Computed values

reduced-density amorphous InGaZnO4 (ρ = 5.24 g cm⁻³), Ga atom (bonded to 4 O; 3.73 Å from the defect) at interstitial H (charge -1; as a hydroxyl; nearest metals Ga at 2.5 Å, Zn at 2.5 Å, In at 2.7 Å, Zn at 3.0 Å and In at 3.1 Å) by r²SCAN (remark: not checked against measurements; a learned potential made the glass; it may ionize in a larger cell; metals trap two of the electrons, and in HSE06 such forms are almost never as stable as charge +1; includes a lasting rearrangement of the glass; without the cell's charged background, about 0.2 eV higher per unit of positive charge; with the core hole its sign may differ) => Ga 1s XPS binding energy shift (initial-state approximation) referenced to the mean of all Ga sites in the defect-free film -0.14 eV, initial-state ΔBE(Ga 1s) vs. the same atom without the defect -0.05 eV